DFT results

LiTaO3 (R3c, No. 161), LiNbO3-type phase, biaxial tension in (0001), εxx = εyy, σzz = 0, z normal to the plane
functional: DFT-r2SCAN
remark: the structure may change to another form before the highest stress; past the first instability in r2SCAN
Li-O bond length (most elongated bond) under a biaxial strain of 10.5%: 2.688 Å
Li-O bond length (most elongated bond) under a biaxial strain of 11%: 2.756 Å
Li-O bond length (most elongated bond) under a biaxial strain of 11.5%: 2.845 Å
Li-O bond length (most elongated bond) under a biaxial strain of 12%: 2.968 Å
Li-O bond length (most elongated bond) under a biaxial strain of 12.2%: 3.055 Å
Li-O bond length (most elongated bond) under a biaxial strain of 12.5%: 3.022 Å